Computed values

According to PBEsol, W2RuPt3Ni2 (space group Fmmm, no. 69) has an electronic density of states near the Fermi level (within about 0.4 eV) of 1.059 states/eV per atom, an isotropic shear modulus μ (Hill approximation) of 116.4 GPa, a Hill-averaged Young's modulus of 309.4 GPa, a maximum zone-centre phonon frequency ω_max of the modelled cell of 218.1 cm^-1, an isotropic Poisson ratio (VRH) of 0.329 and a longitudinal acoustic velocity (polycrystalline average) of 5.086 km s⁻¹.

According to rMGGAC, Ge3As4 (space group P63/m, no. 176) has an electronic density of states near the Fermi level (within about 0.4 eV) of 0.189 states/eV per atom.

At the r²SCAN level, Nb2WAlC2 (space group P63mc) shows an electronic density of states near the Fermi level (within about 0.4 eV) of 0.382 states/eV per atom.

At the r²SCAN level, Ir2Ni4In2BC (space group I4/mmm, no. 139) shows an electronic density of states near the Fermi level (within about 0.4 eV) of 0.488 states/eV per atom, a maximum zone-centre phonon frequency ω_max of the modelled cell of 853.3 cm^-1 and a formation energy referenced to the P4/mmm phases of IrNi2InB and IrNi2InC of 1.442 meV atom⁻¹.

According to AM05, Al6TeSe5 (space group C2/m, no. 12) has an electronic density of states near the Fermi level (within about 0.4 eV) of 0.397 states/eV per atom.

At the HSEsol level, TaW2Mo (space group Immm) shows an electronic density of states near the Fermi level (within about 0.4 eV) of 0.339 states/eV per atom.

According to PBEsol, Mn3FeB4 (space group Pm, no. 6) has an electronic density of states near the Fermi level (within about 0.4 eV) of 0.554 states/eV per atom, a spin polarisation of the electronic states near the Fermi level of -10.05 %, an isotropic shear modulus μ (Hill approximation) of 186.4 GPa, a Hill-averaged Young's modulus of 461.1 GPa, a highest spin moment of any atom of 1.800 μB and an isotropic Poisson ratio (VRH) of 0.236.

At the r²SCAN+SOC level, Ti3V3C2N4 (space group P3m1) shows an electronic density of states near the Fermi level (within about 0.4 eV) of 0.465 states/eV per atom.

At the GAM level, La4Pb3SiO4 (space group I4mm, no. 107) (remark: doubtful) shows an electronic density of states near the Fermi level (within about 0.4 eV) of 0.376 states/eV per atom.

According to LDA, MoIr (space group P4/mmm) has an electronic density of states near the Fermi level (within about 0.4 eV) of 0.625 states/eV per atom.

At the mBEEF level, MnGaSn (space group I4mm) (+1.5% biaxial strain in the (001) plane) shows an electronic density of states near the Fermi level (within about 0.4 eV) of 0.559 states/eV per atom and a highest spin moment of any atom of 3.897 μB.

According to HISS, Sc2Zr2FeRuCo2 (space group I4mm, no. 107) has an electronic density of states near the Fermi level (within about 0.4 eV) of 0.230 states/eV per atom, an isotropic shear modulus μ (Hill approximation) of 96.64 GPa, a Hill-averaged Young's modulus of 240.2 GPa, a maximum zone-centre phonon frequency ω_max of the modelled cell of 326.4 cm^-1, an isotropic Poisson ratio (VRH) of 0.243 and a longitudinal acoustic velocity (polycrystalline average) of 6.294 km s⁻¹.

According to r²SCAN+SOC, Ba8SbP3 (space group Amm2, no. 38) (remark: doubtful) has an electronic density of states near the Fermi level (within about 0.4 eV) of 0.482 states/eV per atom.

At the PBEsol+SOC level, Cr6MnCoSn4 (space group I4mm, no. 107) (remark: doubtful) shows an electronic density of states near the Fermi level (within about 0.4 eV) of 1.071 states/eV per atom, a highest spin moment of any atom of 1.903 μB and a magnitude of the largest atomic orbital magnetic moment of 0.007 μB.

At the AM05 level, Ba3Mg3Pd3Zn2Cd (space group Cm, no. 8) shows an electronic density of states near the Fermi level (within about 0.4 eV) of 0.559 states/eV per atom.

At the r²SCAN+SOC level, Ni3PtN (space group Pm-3m) shows an electronic density of states near the Fermi level (within about 0.4 eV) of 1.200 states/eV per atom.

At the HSE06 level, Ta4P4TeSe3 (space group C2) shows an electronic density of states near the Fermi level (within about 0.4 eV) of 0.283 states/eV per atom and a formation energy referenced to the Immm phases of TaPSe and TaPTe of 20.70 meV atom⁻¹.

At the LDA level, La3YSc2Se3S3 (space group Cm, no. 8) shows an electronic density of states near the Fermi level (within about 0.4 eV) of 0.519 states/eV per atom.

At the HSE06 level, GaAl6N4As3 (space group R3m) shows an electronic density of states near the Fermi level (within about 0.4 eV) of 0.082 states/eV per atom.

According to LDA, AgPd (space group P4/nmm, no. 129) ((4+4) SL) has an electronic density of states near the Fermi level (within about 0.4 eV) of 0.917 states/eV per atom.

According to HSEsol, La2MnCo3Ge4 (space group C222, no. 21) has an electronic density of states near the Fermi level (within about 0.4 eV) of 0.239 states/eV per atom, a spin polarisation of the electronic states near the Fermi level of -3.66 % and a highest spin moment of any atom of 4.102 μB.

According to r²SCAN, Sc6As2PSe3 (space group C2/m, no. 12) (+1.2% axial strain in the [100] direction) has an electronic density of states near the Fermi level (within about 0.4 eV) of 0.406 states/eV per atom, an energy relative to the unstrained structure of 1.340 meV atom⁻¹ and an axial stress under uniaxial loading (tensile positive) of 1.792 GPa.

At the TM level, SrNiGe3 (space group Fmm2, no. 42) shows an electronic density of states near the Fermi level (within about 0.4 eV) of 0.339 states/eV per atom.

At the BEEF-vdW level, CaHfNb2B8 (space group Immm, no. 71) shows an electronic density of states near the Fermi level (within about 0.4 eV) of 0.159 states/eV per atom.